r²SCAN+rVV10 shifted to the HSE06 gap predicts that C30H18N4 (No. 2) has an absorption coefficient at 589 nm from direct transitions of 48 per μm. HSE06 gives the Te_Sb defect in YSbS3 (No. 11) (remark: further charges may be stable) an E(+1/-1) - E_VBM of 0.79 eV and an E_CBM - E(+1/-1) of 0.59 eV. r²SCAN+U predicts that Sr2CrNpO6 (No. 87) has a calculated band gap including spin-orbit coupling of 0.86 eV. r²SCAN + spin-orbit coupling predicts that AlCrSbO6 (P42nm) has a local orbital moment on Cr for spin quantisation along the a axis of -0.028 μB.